Computed values

rhombohedral ordered SnTe0.5S0.5 [#166]
functional: r²SCAN+rVV10
nearest neighbours (Sn–S): 2.92 Å
nearest neighbours (Sn–Te): 3.14 Å

rhombohedral KLuS2O8 [#148]
functional: DFT-r2SCAN
nearest neighbours (S–O): 1.44 Å
nearest neighbours (Lu–O): 2.20 Å
nearest neighbours (K–O): 2.97 Å

ErMoO4Cl [C2/m]
functional: DFT-r2SCAN
nearest neighbours (Mo–O): 1.74 Å
nearest neighbours (Er–O): 2.25 Å
nearest neighbours (Er–Cl): 2.68 Å

rhombohedral SnCaTl2Cl6 [#146]
functional: r²SCAN+rVV10
nearest neighbours (Ca–Cl): 2.71 Å
nearest neighbours (Sn–Cl): 2.79 Å
nearest neighbours (Tl–Cl): 3.15 Å

tetragonal Rh2NiTa [#123]
functional: DFT-r2SCAN
nearest neighbours (Ni–Rh): 2.67 Å
nearest neighbours (Ta–Rh): 2.67 Å

K3CuNi2F9 [C2/m]
functional: r²SCAN+U
nearest neighbours (Cu–F): 1.93 Å
nearest neighbours (Ni–F): 1.96 Å
nearest neighbours (K–F): 2.72 Å

orthorhombic CoZrSc2 [#63]
functional: DFT-r2SCAN
nearest neighbours (Zr–Co): 2.50 Å
nearest neighbours (Sc–Co): 2.63 Å

orthorhombic RhSrO2 [#63]
functional: DFT-r2SCAN
nearest neighbours (Rh–O): 2.02 Å
nearest neighbours (Sr–O): 2.55 Å

InAlCl4 [Pnma]
functional: r²SCAN+rVV10
nearest neighbours (Al–Cl): 2.14 Å
nearest neighbours (In–Cl): 3.14 Å

orthorhombic ordered Sr0.5Ca0.5Si [#26]
functional: DFT-r2SCAN
nearest neighbours (Si–Si): 2.45 Å
nearest neighbours (Ca–Si): 3.15 Å
nearest neighbours (Sr–Si): 3.18 Å

Ti5MnRu4 [P4/mmm]
functional: DFT-r2SCAN
nearest neighbours (Ti–Mn): 2.62 Å
nearest neighbours (Ti–Ru): 2.64 Å

MgICl [C2/m]
functional: r²SCAN+rVV10
nearest neighbours (Mg–Cl): 2.49 Å
nearest neighbours (Mg–I): 2.88 Å

monoclinic AlCu2Se2S [#9]
functional: DFT-r2SCAN
nearest neighbours (Al–S): 2.25 Å
nearest neighbours (Cu–S): 2.25 Å
nearest neighbours (Cu–Se): 2.38 Å
nearest neighbours (Al–Se): 2.40 Å

tetragonal SnCa3Se4 [#123]
functional: r²SCAN+rVV10
nearest neighbours (Ca–Se): 2.95 Å
nearest neighbours (Sn–Se): 2.96 Å

C16H11NOS [Cc]
functional: r²SCAN+rVV10
nearest neighbours (C–H): 1.08 Å
nearest neighbours (C–O): 1.22 Å
nearest neighbours (C–N): 1.31 Å
nearest neighbours (C–C): 1.37 Å
nearest neighbours (C–S): 1.77 Å

monoclinic SrF3 [#11]
functional: DFT-r2SCAN
nearest neighbours (F–F): 1.93 Å
nearest neighbours (Sr–F): 2.44 Å